Calculated properties

adsorbate-free Ru(0001), surface Ru atom (bonded to 9 Ru, and to F of the adsorbate; level with the adsorbate-free surface's top heavy atom) beside intact adsorbed SiMe3F, coverage 0.99 per nm²
functional: r2SCAN ΔSCF on r2SCAN+rVV10 geometries
remark: its lab check passed, but had no case like this; at best metastable, as a reacted form is lower
Ru 3d5/2 binding energy (referenced to the Fermi level, calibrated to one measured line): 279.74 eV
Ru 3d5/2 CLS relative to the substrate component: -0.26 eV
initial-state term of ΔE_B(Ru 3d5/2) relative to the substrate line: -0.19 eV
ΔBE_final(Ru 3d5/2) vs. substrate peak: -0.07 eV

bare RuAl(110) surface, surface Ru atom (bonded to 6 Al and 4 Ru, and to 2 Cl of the adsorbate; 0.2 Å above the adsorbate-free surface's top heavy atom) beside reacted GeCl4 (split into ClGe (on Ru) and 3 × Cl (on Al and Ru)), coverage 1.00 per nm²
functional: RPBE ΔSCF on r2SCAN+rVV10 geometries
remark: its lab check passed, but had no case like this; its calibration, in a metal, may not carry over; other products may be lower
Ru 3d5/2 binding energy (referenced to the Fermi level, calibrated to one measured line): 278.93 eV